Simulation summary

FePtSnO₆ (iron platinum tin oxide) (P4₂nm)
functional: r2SCAN+U
maximum local spin magnetic moment μ_spin within a sphere: 3.99 Bohr magnetons
energy of the lowest competing magnetic order relative to the lowest altermagnetic order: -14 meV per magnetic atom